r²SCAN run on Ba7Al10 (R-3m), neutral Ba vacancy (13-fold site), 34-atom cell finished: DOS near E_F (about ±0.4 eV) = 0.464 states/eV per atom
r²SCAN run on K2Ni3S4(010) surface (Fddd, no. 70), t_film = 5.0 Å finished: specific surface energy = 0.84 J/m^2
SCAN+rVV10 run on Cu2ZnGeTe4 (I-4) finished: theoretical widest band gap in the vicinity of the Fermi level = 0.206 eV, theoretical ε(lowest unoccupied) − ε(highest occupied) = 0.000 eV
HSE06 run on CsMnVCl6(11-20) surface (P312, no. 149), t_film = 9.5 Å finished: highest spin moment of any atom = 4.614 μ_B
HSE06 run on MnCo4Ni4(100) surface (I4/mmm, no. 139), t_film = 7.4 Å finished: DOS near E_F (about ±0.2 eV) = 0.221 states/eV per atom, electron spin polarization in an energy window around E_F = -0.45 %, highest spin moment of any atom = 3.842 μ_B
PBEsol run on Cs2AgCl7 (C2/m, no. 12), V_Cl⁰ defect (4-fold site), cell size N_atoms = 30 finished: net spin magnetic moment per cell = 0.997 μ_B, highest spin moment of any atom = 0.107 μ_B
HSE06 run on NbNi(110) surface (P4/mmm, no. 123), t_film = 5.7 Å (remark: doubtful: it includes the strain energy of another functional's geometry) finished: specific surface energy = 2.36 J/m^2
PBEsol run on TaNbMnB4(010) surface (Imm2, no. 44), t_film = 4.8 Å finished: magnetic moment = 0.28 μB/atom
PBEsol run on BaFe4Sb12 (Im-3, no. 204), Sb_Fe⁰ defect, 34-atom cell, chemical potentials of the pure elements finished: defect formation energy = 1.63 eV
SOGGA run on In4Ga2P3Sb3 (P1, no. 1), V_In⁰ defect (site 1 of 4), cell size N_atoms = 36 finished: DOS near E_F (about ±0.4 eV) = 0.251 states/eV per atom
PBEsol run on Zr3S (Cmcm, no. 63), Cl_S defect, 1 out of 6 finished: DOS near E_F (about ±0.4 eV) = 0.739 states/eV per atom
HSE06 run on CaNi2Cu4 (I4/mmm, no. 139) finished: DOS near E_F (about ±0.4 eV) = 0.345 states/eV per atom